Computed values

Within r²SCAN+rVV10, mixed H/Cl-terminated Si(100)-(2×1), made from the one-H-per-dimer-atom surface by replacing 5.1 H per nm² with Cl (surface area of 1.18 nm² per cell) (remark: from a provisional projection) is found to have a mean ICOHP per Cl-Si bond, added Cl with 1 Si neighbors of -7.16 eV and a mean Cl-Si bond order (ICOBI) for added Cl bonded to 1 Si of 0.90.